AlInMgO₄ (space group R3m, No. 160), uniaxial strain ε = +2% along [0001] by MACE-MPA-0 (machine-learned potential) -> cell volume per atom 11.6 A^3/atom
AlIr₂ZrY (space group I-4m2, No. 119), uniaxial strain ε = +1.2% along [001] by vdW-DF-cx -> cell volume per atom 19.6 A^3/atom